Simulation summary

Within LAK on r²SCAN geometries, a Zn atom (neighbours O at 1.96, 1.99, 2.04 and 2.11 Å; nearest metal Ga at 2.96 Å; 4.58 Å from the defect) at an O vacancy (charge +1; the missing O was bonded to 1 In and 2 Ga; nearest metals Ga at 1.8 Å, Ga at 2.3 Å, In at 3.3 Å, In at 3.3 Å and Ga at 3.5 Å) in amorphous In-Ga-Zn oxide (In:Ga:Zn = 1:2:1) (remark: a learned potential made the glass; this form is never the stable one in HSE06) is found to have a Ns↑ − Ns↓ in the atom's PAW sphere of 0.002 electrons, an α minus β p-electron population in the atom's PAW sphere of 0.000 electrons and a l = 2 spin population in the atom's PAW augmentation sphere of 0.001 electrons.
Within HSE06 on r²SCAN geometries, a Ga atom (neighbours O at 1.81, 1.83 and 1.87 Å; nearest metal In at 3.02 Å; 1.81 Å from the defect) with the most spin in its sphere at an O vacancy (charge +1; the missing O was bonded to 2 In, 1 Ga and 1 Zn; nearest metals Ga at 1.8 Å, In at 2.0 Å, Zn at 2.4 Å, In at 2.7 Å and In at 3.6 Å) in a-InGaZnO (In:Ga:Zn = 5:1:6) (remark: a learned potential made the glass; this form is never the stable one in HSE06) is found to have a Ns↑ − Ns↓ in the atom's PAW sphere of 0.062 electrons, an α minus β p-electron population in the atom's PAW sphere of 0.097 electrons and a l = 2 spin population in the atom's PAW augmentation sphere of 0.013 electrons.
Within HSE06 on r²SCAN geometries, an In atom (neighbours O at 2.02, 2.07, 2.11 and 2.17 Å; nearest metal Zn at 3.25 Å; 4.5 Å from the defect) at an O vacancy (charge +1; the missing O was bonded to 1 Ga and 3 Zn; nearest metals Ga at 1.8 Å, Zn at 2.5 Å, Zn at 2.5 Å, Zn at 2.7 Å and Zn at 3.7 Å) in a-InGaZnO₄ at a low density of 5.24 g/cm³ (remark: a learned potential made the glass; this form is never the stable one in HSE06) is found to have a Ns↑ − Ns↓ in the atom's PAW sphere of 0.002 electrons, an α minus β p-electron population in the atom's PAW sphere of 0.000 electrons and a l = 2 spin population in the atom's PAW augmentation sphere of 0.000 electrons.
An O atom (neighbours Zn at 1.93 Å (which has 4 O), Zn at 1.93 Å (4 O), Zn at 1.94 Å (3 O); 2.42 Å from the defect) at interstitial H (charge 0; as H on metal; nearest metals Zn at 1.8 Å, Zn at 1.8 Å, Ga at 3.1 Å, In at 3.1 Å and Zn at 3.2 Å) in amorphous In-Ga-Zn oxide (In:Ga:Zn = 1:1:4) was studied in HSE06 on r²SCAN geometries (remark: a learned potential made the glass; the structure isn't a minimum in HSE06; this form is never the stable one in HSE06), where its Ns↑ − Ns↓ in the atom's PAW sphere equals 0.005 electrons and its α minus β p-electron population in the atom's PAW sphere equals 0.144 electrons.
An O atom (neighbours Ga at 1.78 Å (which has 3 O), Ga at 1.90 Å (5 O), In at 2.35 Å (5 O); 3.76 Å from the defect) at an O vacancy holding one H (charge 0; as H on metal; the missing O was bonded to 1 In, 1 Ga and 1 Zn; nearest metals Zn at 1.9 Å, In at 2.2 Å, Ga at 2.9 Å, Zn at 3.3 Å and Zn at 3.7 Å) in amorphous In-Ga-Zn oxide (In:Ga:Zn = 1:3:2) was studied in DFT-r2SCAN (remark: a learned potential made the glass; this form is never the stable one in HSE06), where its Ns↑ − Ns↓ in the atom's PAW sphere equals 0.002 electrons and its α minus β p-electron population in the atom's PAW sphere equals 0.052 electrons.
An O atom (neighbours Ga at 1.96 Å (which has 3 O), In at 2.15 Å (4 O), In at 2.23 Å (5 O), In at 2.35 Å (6 O); 2.56 Å from the defect) at an O vacancy holding one H (charge 0; as H on metal; the missing O was bonded to 3 In and 1 Ga; nearest metals Ga at 1.6 Å, In at 2.3 Å, In at 2.5 Å, In at 3.6 Å and Ga at 3.8 Å) in amorphous In-Ga-Zn oxide (In:Ga:Zn = 3:1:1) was studied in HSE06 on r²SCAN geometries (remark: a learned potential made the glass; it may ionize in a larger cell; this form is never the stable one in HSE06), where its Ns↑ − Ns↓ in the atom's PAW sphere equals 0.014 electrons and its α minus β p-electron population in the atom's PAW sphere equals 0.057 electrons.
Within HSE06 on r²SCAN geometries, an O atom (neighbours Zn at 1.95 Å (which has 4 O), Zn at 2.01 Å (4 O), In at 2.23 Å (4 O), In at 2.30 Å (7 O); 2.72 Å from the defect) at an O vacancy (charge +1; the missing O was bonded to 1 In and 3 Zn; nearest metals In at 1.7 Å, Zn at 2.2 Å, Zn at 2.4 Å, Zn at 2.9 Å and Zn at 3.3 Å) in amorphous indium-zinc oxide (1:1 In:Zn) (remark: a learned potential made the glass; it may ionize in a larger cell; this form is never the stable one in HSE06) is found to have a Ns↑ − Ns↓ in the atom's PAW sphere of 0.006 electrons and an α minus β p-electron population in the atom's PAW sphere of 0.057 electrons.
Within LAK on r²SCAN geometries, a Ga atom (neighbours O at 1.86, 1.86, 1.93, 1.95 and 1.98 Å; nearest metal In at 2.99 Å; 2.12 Å from the defect) at an O vacancy (charge +1; the missing O was bonded to 1 In and 3 Ga; nearest metals Ga at 1.8 Å, Ga at 2.1 Å, Ga at 2.5 Å, In at 2.5 Å and Ga at 3.2 Å) in a-InGaZnO (In:Ga:Zn = 1:4:1) (remark: a learned potential made the glass; this form is never the stable one in HSE06) is found to have a Ns↑ − Ns↓ in the atom's PAW sphere of 0.000 electrons, an α minus β p-electron population in the atom's PAW sphere of 0.000 electrons and a l = 2 spin population in the atom's PAW augmentation sphere of 0.003 electrons.
Within LAK on r²SCAN geometries, an H atom (neighbours Zn at 1.79 Å (which has 4 O), Zn at 1.90 Å (3 O), Zn at 2.21 Å (4 O); nearest O at 2.42 and 2.47 Å) with the most spin in its sphere at interstitial H (charge 0; as H on metal; nearest metals Zn at 1.8 Å, Zn at 1.9 Å, Zn at 2.2 Å, Zn at 2.6 Å and Zn at 2.8 Å) in amorphous gallium-zinc oxide (1:1 Ga:Zn) (remark: a learned potential made the glass; the structure isn't a minimum in HSE06; this form is never the stable one in HSE06) is found to have a Ns↑ − Ns↓ in the atom's PAW sphere of 0.183 electrons.
Within HSE06 on r²SCAN geometries, a Ga atom (neighbours O at 1.83, 1.93 and 2.05 Å; nearest metal Ga at 3.18 Å; 1.82 Å from the defect) with the most spin in its sphere at an O vacancy (charge +1; the missing O was bonded to 3 Ga; nearest metals Ga at 1.8 Å, Ga at 2.1 Å, Ga at 2.6 Å, Ga at 3.1 Å and Ga at 3.1 Å) in amorphous gallium-zinc oxide (5:1 Ga:Zn) (remark: a learned potential made the glass; this form is never the stable one in HSE06) is found to have a Ns↑ − Ns↓ in the atom's PAW sphere of 0.224 electrons, an α minus β p-electron population in the atom's PAW sphere of 0.119 electrons and a l = 2 spin population in the atom's PAW augmentation sphere of 0.005 electrons.
Within HSE06 on r²SCAN geometries, an In atom (neighbours O at 2.10, 2.15, 2.16, 2.19, 2.36 and 2.36 Å; nearest metal In at 3.12 Å; 4.72 Å from the defect) at an O vacancy holding one H (charge 0; as H on metal; the missing O was bonded to 4 In; nearest metals In at 1.9 Å, In at 2.0 Å, In at 2.4 Å, In at 3.8 Å and In at 3.8 Å) in amorphous indium-gallium oxide (3:1 In:Ga) (remark: a learned potential made the glass; it may ionize in a larger cell; this form is never the stable one in HSE06) is found to have a Ns↑ − Ns↓ in the atom's PAW sphere of 0.005 electrons, an α minus β p-electron population in the atom's PAW sphere of 0.002 electrons and a l = 2 spin population in the atom's PAW augmentation sphere of 0.001 electrons.
An In atom (neighbours O at 2.05, 2.07, 2.12, 2.28 and 2.29 Å; nearest metal Zn at 3.07 Å; 4.7 Å from the defect) at an O vacancy (charge +1; the missing O was bonded to 4 Zn; nearest metals Zn at 1.7 Å, Zn at 2.0 Å, Zn at 2.4 Å, Zn at 2.5 Å and Zn at 3.4 Å) in amorphous indium-zinc oxide (1:3 In:Zn) was studied in LAK on r²SCAN geometries (remark: a learned potential made the glass; this form is never the stable one in HSE06), where its Ns↑ − Ns↓ in the atom's PAW sphere equals 0.004 electrons, its α minus β p-electron population in the atom's PAW sphere equals 0.004 electrons and its l = 2 spin population in the atom's PAW augmentation sphere equals 0.001 electrons.
An O atom (neighbours Zn at 1.93 Å (which has 4 O), Ga at 1.96 Å (4 O), Zn at 2.04 Å (4 O), Zn at 2.19 Å (5 O); 3.26 Å from the defect) at an O vacancy (charge +1; the missing O was bonded to 1 Ga and 2 Zn; nearest metals Zn at 1.5 Å, Ga at 2.0 Å, Zn at 2.8 Å, Ga at 3.0 Å and Zn at 3.1 Å) in amorphous gallium-zinc oxide (2:1 Ga:Zn) was studied in LAK on r²SCAN geometries (remark: a learned potential made the glass; this form is never the stable one in HSE06), where its Ns↑ − Ns↓ in the atom's PAW sphere equals 0.004 electrons and its α minus β p-electron population in the atom's PAW sphere equals 0.057 electrons.
Within HSE06 on r²SCAN geometries, a Ga atom (neighbours O at 1.83, 1.87, 1.87 and 1.88 Å; nearest metal Ga at 3.01 Å; 4.72 Å from the defect) at an O vacancy (charge +1; the missing O was bonded to 1 In and 2 Ga; nearest metals In at 2.0 Å, Ga at 2.0 Å, Ga at 3.1 Å, Ga at 3.1 Å and Ga at 3.5 Å) in amorphous indium-gallium oxide (1:5 In:Ga) (remark: a learned potential made the glass; this form is never the stable one in HSE06) is found to have a Ns↑ − Ns↓ in the atom's PAW sphere of 0.007 electrons, an α minus β p-electron population in the atom's PAW sphere of 0.006 electrons and a l = 2 spin population in the atom's PAW augmentation sphere of 0.001 electrons.
Within HSE06 on r²SCAN geometries, a Ga atom (neighbours O at 1.87, 1.90, 1.97, 2.02 and 2.07 Å; nearest metal Ga at 2.96 Å; 4.14 Å from the defect) at an O vacancy (charge +1; the missing O was bonded to 3 Ga; nearest metals Ga at 1.7 Å, Ga at 2.0 Å, Ga at 2.3 Å, Ga at 3.1 Å and Ga at 3.2 Å) in amorphous Ga2O3 (remark: a learned potential made the glass; this form is never the stable one in HSE06) is found to have a Ns↑ − Ns↓ in the atom's PAW sphere of 0.003 electrons, an α minus β p-electron population in the atom's PAW sphere of 0.002 electrons and a l = 2 spin population in the atom's PAW augmentation sphere of 0.000 electrons.
A Ga atom (neighbours O at 1.81, 1.85 and 1.89 Å; nearest metal Ga at 2.86 Å; 1.91 Å from the defect) with the most spin in its sphere at an O vacancy (charge +1; the missing O was bonded to 2 In and 1 Ga; nearest metals Ga at 1.9 Å, In at 2.1 Å, In at 2.7 Å, Ga at 3.5 Å and Ga at 3.5 Å) in amorphous In-Ga oxide (In:Ga = 1:2) was studied in HSE06 on r²SCAN geometries (remark: a learned potential made the glass; this form is never the stable one in HSE06), where its Ns↑ − Ns↓ in the atom's PAW sphere equals 0.066 electrons, its α minus β p-electron population in the atom's PAW sphere equals 0.094 electrons and its l = 2 spin population in the atom's PAW augmentation sphere equals 0.006 electrons.
Within HSE06 on r²SCAN geometries, an O atom (neighbours Ga at 1.85 Å (which has 3 O), Ga at 1.88 Å (4 O), Zn at 2.01 Å (4 O); 2.07 Å from the defect) at an O vacancy (charge +1; the missing O was bonded to 1 Ga and 3 Zn; nearest metals Ga at 1.6 Å, Zn at 2.3 Å, Zn at 2.4 Å, Zn at 2.5 Å and Ga at 3.5 Å) in amorphous gallium-zinc oxide (1:2 Ga:Zn) (remark: a learned potential made the glass; this form is never the stable one in HSE06) is found to have a Ns↑ − Ns↓ in the atom's PAW sphere of 0.003 electrons and an α minus β p-electron population in the atom's PAW sphere of 0.043 electrons.
Within LAK on r²SCAN geometries, an O atom (neighbours Ga at 1.89 Å (which has 4 O), Zn at 2.07 Å (5 O), In at 2.21 Å (6 O), In at 2.34 Å (4 O); 3.55 Å from the defect) at an O vacancy holding one H (charge 0; as H on metal; the missing O was bonded to 1 In and 3 Zn; nearest metals Zn at 1.7 Å, In at 1.9 Å, Zn at 2.1 Å, Zn at 2.6 Å and Zn at 3.5 Å) in amorphous In-Ga-Zn oxide (In:Ga:Zn = 1:1:2) (remark: a learned potential made the glass; it may ionize in a larger cell; this form is never the stable one in HSE06) is found to have a Ns↑ − Ns↓ in the atom's PAW sphere of 0.009 electrons and an α minus β p-electron population in the atom's PAW sphere of 0.056 electrons.
An In atom (neighbours O at 2.04, 2.05, 2.07 and 2.14 Å; nearest metal In at 3.38 Å; 2.38 Å from the defect) at an O vacancy (charge +1; the missing O was bonded to 4 In; nearest metals In at 2.0 Å, In at 2.3 Å, In at 2.4 Å, In at 2.8 Å and In at 4.0 Å) in non-crystalline In₂O₃ was studied in HSE06 on r²SCAN geometries (remark: a learned potential made the glass; it may ionize in a larger cell; this form is never the stable one in HSE06), where its Ns↑ − Ns↓ in the atom's PAW sphere equals 0.004 electrons, its α minus β p-electron population in the atom's PAW sphere equals 0.002 electrons and its l = 2 spin population in the atom's PAW augmentation sphere equals 0.003 electrons.
An In atom (neighbours O at 2.09, 2.11, 2.13, 2.13 and 2.16 Å; nearest metal In at 3.28 Å; 4.83 Å from the defect) at an O vacancy (charge +1; the missing O was bonded to 1 In and 2 Zn; nearest metals In at 1.7 Å, Zn at 2.1 Å, Zn at 2.7 Å, In at 3.6 Å and In at 3.6 Å) in amorphous indium-zinc oxide (5:1 In:Zn) was studied in LAK on r²SCAN geometries (remark: a learned potential made the glass; this form is never the stable one in HSE06), where its Ns↑ − Ns↓ in the atom's PAW sphere equals 0.003 electrons, its α minus β p-electron population in the atom's PAW sphere equals 0.003 electrons and its l = 2 spin population in the atom's PAW augmentation sphere equals 0.002 electrons.
An In atom (neighbours O at 2.09, 2.15, 2.18, 2.25 and 2.57 Å; nearest metal In at 3.20 Å; 2.31 Å from the defect) at an O vacancy (charge +1; the missing O was bonded to 4 In; nearest metals In at 2.2 Å, In at 2.3 Å, In at 2.4 Å and In at 2.7 Å) in a-InGaZnO (In:Ga:Zn = 10:1:1) was studied in LAK on r²SCAN geometries (remark: a learned potential made the glass; it may ionize in a larger cell; this form is never the stable one in HSE06), where its Ns↑ − Ns↓ in the atom's PAW sphere equals 0.017 electrons, its α minus β p-electron population in the atom's PAW sphere equals 0.007 electrons and its l = 2 spin population in the atom's PAW augmentation sphere equals 0.003 electrons.
Within DFT-r2SCAN, an O atom (neighbours Zn at 2.09 Å (which has 4 O), Ga at 2.12 Å (4 O), In at 2.16 Å (5 O), Zn at 2.32 Å (5 O); 2.39 Å from the defect) at an O vacancy (charge +1; the missing O was bonded to 2 Ga and 1 Zn; nearest metals Ga at 1.5 Å, Ga at 1.6 Å, Zn at 3.0 Å, Zn at 3.1 Å and Zn at 3.5 Å) in a-InGaZnO (In:Ga:Zn = 1:3:6) (remark: a learned potential made the glass; this form is never the stable one in HSE06) is found to have a Ns↑ − Ns↓ in the atom's PAW sphere of 0.011 electrons and an α minus β p-electron population in the atom's PAW sphere of 0.080 electrons.
Within LAK on r²SCAN geometries, an In atom (neighbours O at 2.13, 2.13, 2.14, 2.23, 2.24 and 2.35 Å; nearest metal Zn at 2.98 Å; 3.66 Å from the defect) at interstitial H (charge 0; as H on metal; nearest metals Zn at 1.7 Å, Zn at 1.8 Å, In at 2.8 Å, Zn at 2.9 Å and Zn at 3.3 Å) in amorphous In-Zn oxide (In:Zn = 1:2) (remark: a learned potential made the glass; the structure isn't a minimum in HSE06; this form is never the stable one in HSE06) is found to have a Ns↑ − Ns↓ in the atom's PAW sphere of -0.003 electrons, an α minus β p-electron population in the atom's PAW sphere of -0.002 electrons and a l = 2 spin population in the atom's PAW augmentation sphere of 0.001 electrons.
An O atom (neighbours Ga at 1.87 Å (which has 3 O), Ga at 1.94 Å (4 O), In at 2.04 Å (4 O); 2.58 Å from the defect) at an O vacancy (charge +1; the missing O was bonded to 1 In and 2 Ga; nearest metals Ga at 1.8 Å, Ga at 1.9 Å, In at 2.3 Å, In at 3.5 Å and Ga at 3.6 Å) in amorphous indium-gallium oxide (1:1 In:Ga) was studied in DFT-r2SCAN (remark: a learned potential made the glass; this form is never the stable one in HSE06), where its Ns↑ − Ns↓ in the atom's PAW sphere equals 0.006 electrons and its α minus β p-electron population in the atom's PAW sphere equals 0.058 electrons.
Within LAK on r²SCAN geometries, a Ga atom (neighbours O at 1.88, 1.88 and 1.92 Å; H at 1.66 Å; nearest metal In at 2.96 Å; 1.66 Å from the defect) at an O vacancy holding one H (charge 0; as H on metal; the missing O was bonded to 2 In, 1 Ga and 1 Zn; nearest metals Ga at 1.9 Å, In at 2.4 Å, Zn at 2.5 Å, In at 2.6 Å and In at 3.6 Å) in a-InGaZnO (In:Ga:Zn = 3:2:1) (remark: a learned potential made the glass; it may ionize in a larger cell; this form is never the stable one in HSE06) is found to have a Ns↑ − Ns↓ in the atom's PAW sphere of -0.006 electrons, an α minus β p-electron population in the atom's PAW sphere of 0.010 electrons and a l = 2 spin population in the atom's PAW augmentation sphere of 0.015 electrons.